Q: What does r2SCAN+rVV10 give for ordered AcTe0.5Se0.5 (space group R-3m)?
A: The surface energy of the most stable facet and termination is 0.64 J m⁻² and the work function of the most stable termination of the lowest-energy surface is 2.38 eV.

Task: estimate the r2SCAN+rVV10 result for Ac2C2N (space group C2/m).
Answer: surface energy of the most stable facet and termination 0.73 J m⁻² and work function of the most stable termination of the lowest-energy surface 1.98 eV